DFT results

Crystal	Space group	Case	Functional	Remark	Result
HfSiO4	I41/amd	Br on O's site	hybrid DFT (HSE06)	the host's gap may be too narrow; this method missed its lab check	(-1/+1) defect level above the top of the valence band 4.97 eV; (-1/+1) defect level below the bottom of the conduction band 2.27 eV
sinoite (Si2N2O)	-	Cu(Si), total magnetic moment 3 μB for q = 0 and 2 μB for q = -1	DD-r2SCAN	a real capture probably passes through an excited state; such barriers missed their lab check, and real ones can be far lower	Marcus activation energy for hole capture by the defect in charge state -1 0.25 eV